Computed values

At the r²SCAN level, Ta11W [Cmmm] ((001) in-plane biaxial strain of +4.5%) shows a maximum distance from W to its first-shell neighbors of 2.876 Å and a strain perpendicular to the (001) plane of -5.582 %. At the HSE level, Na2Li2TaO4 [C2/m] (remark: doubtful: a missing or small moment may come from starting with too little spin, or none) shows a density of states within about 0.2 eV of the Fermi energy of 0.184 states/eV per atom. At the PET-OMAD-S (machine-learned potential) level, K2TaSBr5 [I4mm] (remark: without LO-TO splitting) shows a highest optical phonon frequency at Γ of 462 cm-1. At the r2SCAN+rVV10 level, WHfS2Te2 [P-3m1] (under an applied pressure of 4.5 GPa) shows a calculated band-gap energy of 0.0 eV.